DFT results

We ran DFT (PBEsol) on InGaN2 (P4/mmm) and found that its density is 7.883 g/cm³, its mean distance to the nearest neighbour is 2.234 Å, its mean distance from Ga to its 6 nearest neighbours is 2.237 Å and its mean distance from In to its 6 nearest neighbours is 2.237 Å.
When Ti<sub>3</sub>SnO<sub>8</sub> (P3m1, trigonal) is calculated with DFT (PBEsol), the density is 2.130 g/cm³, the mean distance to the nearest neighbour is 1.808 Å, the lattice constant a is 5.992 Å, the lattice constant c is 9.785 Å, the mean distance from Ti to its 4 nearest neighbours is 1.806 Å and the mean distance from Sn to its 4 nearest neighbours is 1.923 Å.
When Hg<sub>2</sub>PbSnS<sub>4</sub> (Cmmm, orthorhombic) is calculated with DFT (PBEsol), the density is 7.982 g/cm³, the mean distance to the nearest neighbour is 2.784 Å, the lattice constant a is 7.954 Å, the lattice constant b is 11.23 Å, the lattice constant c is 3.983 Å and the mean distance from Pb to its 6 nearest neighbours is 2.864 Å.
When La<sub>3</sub>Y<sub>3</sub>Nb<sub>2</sub>O<sub>14</sub> (Pm, monoclinic) is calculated with r2SCAN meta-GGA, the density is 5.897 g/cm³, the mean distance to the nearest neighbour is 2.106 Å, the lattice constant a is 6.539 Å, the lattice constant b is 7.645 Å, the lattice constant c is 6.570 Å and the β of the conventional cell is 110.4 °.
We ran DFT (PBEsol) on CdZn2O3 (R3) and found that its density is 6.162 g/cm³, its mean distance to the nearest neighbour is 1.998 Å, its lattice constant a is 5.785 Å, its lattice constant c is 16.25 Å and its mean distance from Cd to its 4 nearest neighbours is 2.162 Å.
When Co<sub>4</sub>NiCu (Cm, monoclinic) is calculated with DFT (PBE), the density is 8.970 g/cm³, the mean distance to the nearest neighbour is 2.448 Å, the lattice constant a is 9.180 Å, the lattice constant b is 2.511 Å, the lattice constant c is 5.955 Å and the β of the conventional cell is 105.1 °.
We ran DFT (PBEsol) on ordered In<sub>0.75</sub>Ga<sub>0.25</sub>P<sub>0.5</sub>Sb<sub>0.5</sub> (Fmm2, orthorhombic) and found that its density is 5.286 g/cm³, its mean distance to the nearest neighbour is 2.534 Å, its lattice constant a is 8.556 Å, its lattice constant b is 8.649 Å, its lattice constant c is 12.22 Å and its mean distance from In to its 4 nearest neighbours is 2.685 Å.
We ran DFT (PBE) on ordered Zn<sub>0.125</sub>Cd<sub>0.875</sub>S<sub>0.5</sub>Se<sub>0.375</sub>Te<sub>0.125</sub> (Pm, monoclinic) and found that its density is 5.029 g/cm³, its mean distance to the nearest neighbour is 2.564 Å, its lattice constant a is 7.429 Å, its lattice constant b is 4.287 Å, its lattice constant c is 14.15 Å and its β of the conventional cell is 99.92 °.
We ran DFT (PBEsol) on Sc<sub>2</sub>In<sub>2</sub>AlGaN<sub>6</sub> (Cm, monoclinic) and found that its density is 6.265 g/cm³, its mean distance to the nearest neighbour is 2.114 Å, its lattice constant a is 16.23 Å, its lattice constant b is 3.130 Å, its lattice constant c is 5.518 Å and its β of the conventional cell is 108.8 °.
We ran DFT (PBE) on CuNi<sub>11</sub>Al<sub>4</sub> (Pm-3m, cubic) and found that its density is 7.391 g/cm³, its mean distance to the nearest neighbour is 2.452 Å, its lattice constant a is 5.683 Å, its mean distance from Cu to its 8 nearest neighbours is 2.479 Å and its mean distance from Ni to its 8 nearest neighbours is 2.459 Å.
We ran DFT (PBE) on BaSrScNbO<sub>6</sub> (P4/nmm, tetragonal) and found that its density is 5.446 g/cm³, its mean distance to the nearest neighbour is 2.167 Å, its lattice constant a is 5.810 Å, its lattice constant c is 8.288 Å, its mean distance from Ba to its 12 nearest neighbours is 2.917 Å and its mean distance from Sr to its 12 nearest neighbours is 2.929 Å.
We ran DFT (PBE) on In<sub>2</sub>GeCl<sub>3</sub>I<sub>3</sub> (R3m, rhombohedral) and found that its density is 3.982 g/cm³, its mean distance to the nearest neighbour is 2.688 Å, its lattice constant a is 7.866 Å and its mean distance from In to its 12 nearest neighbours is 3.881 Å.
When ordered Si<sub>0.25</sub>Ge<sub>0.75</sub> (P-4m2, tetragonal) is calculated with DFT (PBEsol), the density is 4.602 g/cm³, the mean distance to the nearest neighbour is 2.424 Å, the mean distance from Ge to its 4 nearest neighbours is 2.440 Å and the mean distance from Si to its 4 nearest neighbours is 2.415 Å.
We ran DFT-LDA on SnSi<sub>7</sub>Ge<sub>7</sub>C (R3m, rhombohedral) and found that its density is 4.348 g/cm³, its mean distance to the nearest neighbour is 2.250 Å, its lattice constant a is 7.653 Å, its lattice constant c is 18.88 Å, its mean distance from Ge to its 4 nearest neighbours is 2.393 Å and its mean distance from C to its 4 nearest neighbours is 2.084 Å.
When ordered ZrSe<sub>1.25</sub>S<sub>0.75</sub> (P1, triclinic) is calculated with r2SCAN meta-GGA, the density is 5.266 g/cm³, the mean distance to the nearest neighbour is 2.633 Å, the lattice constant a is 6.325 Å, the lattice constant b is 6.533 Å, the lattice constant c is 6.614 Å and the mean distance from S to its 3 nearest neighbours is 2.670 Å.
We ran DFT (PBE) on ordered NbZr<sub>0.5</sub>Ti<sub>0.5</sub>O<sub>4</sub> (I-42m, tetragonal) and found that its density is 5.753 g/cm³, its mean distance to the nearest neighbour is 1.968 Å, its lattice constant a is 5.007 Å, its lattice constant c is 10.43 Å and its mean distance from Nb to its 4 nearest neighbours is 2.014 Å.
We ran DFT (PBE) on ordered Mo<sub>0.5</sub>W<sub>0.5</sub>O<sub>3</sub> (P4mm, tetragonal) and found that its density is 5.382 g/cm³, its mean distance to the nearest neighbour is 1.815 Å, its lattice constant a is 5.314 Å, its mean distance from W to its 5 nearest neighbours is 1.875 Å and its mean distance from Mo to its 5 nearest neighbours is 1.865 Å.
When HfZr3Al12 (Amm2) is calculated with r2SCAN meta-GGA, the density is 4.708 g/cm³, the mean distance to the nearest neighbour is 2.821 Å, the lattice constant a is 5.647 Å, the lattice constant b is 5.647 Å, the lattice constant c is 17.16 Å and the mean distance from Zr to its 12 nearest neighbours is 2.899 Å.
When TiSiN<sub>2</sub>O (Cm, monoclinic) is calculated with DFT (PBEsol), the density is 3.062 g/cm³, the mean distance to the nearest neighbour is 1.722 Å, the lattice constant a is 5.313 Å, the lattice constant b is 9.570 Å, the lattice constant c is 5.195 Å and the β of the conventional cell is 99.87 °.
We ran DFT (PBE) on ordered CdZnSn<sub>0.5</sub>Ge<sub>0.5</sub>O<sub>4</sub> (Pmm2, orthorhombic) and found that its density is 6.291 g/cm³, its mean distance to the nearest neighbour is 2.016 Å, its lattice constant a is 3.219 Å, its lattice constant b is 6.189 Å, its lattice constant c is 8.943 Å and its mean distance from Sn to its 6 nearest neighbours is 2.117 Å.
When Si2GeN4 (P21/m) is calculated with DFT (PBEsol), the density is 3.959 g/cm³, the mean distance to the nearest neighbour is 1.749 Å, the lattice constant a is 7.742 Å, the lattice constant b is 2.965 Å, the lattice constant c is 7.773 Å and the β of the conventional cell is 119.6 °.
When Sn3GeF8 (C2) is calculated with DFT (PBE), the density is 4.087 g/cm³, the mean distance to the nearest neighbour is 2.061 Å, the lattice constant a is 7.343 Å, the lattice constant b is 7.533 Å, the lattice constant c is 8.532 Å and the β of the conventional cell is 90.68 °.
We ran DFT (PBE) on CoCu (P4/mmm) and found that its density is 8.853 g/cm³, its mean distance to the nearest neighbour is 2.463 Å, its mean distance from Cu to its 12 nearest neighbours is 2.536 Å and its mean distance from Co to its 12 nearest neighbours is 2.536 Å.
When Al<sub>7</sub>P<sub>3</sub>Sb<sub>2</sub>As<sub>2</sub> (P1, triclinic) is calculated with DFT (PBE), the density is 3.344 g/cm³, the mean distance to the nearest neighbour is 2.448 Å, the lattice constant a is 5.774 Å, the lattice constant b is 7.055 Å, the lattice constant c is 9.117 Å and the mean distance from As to its 4 nearest neighbours is 2.492 Å.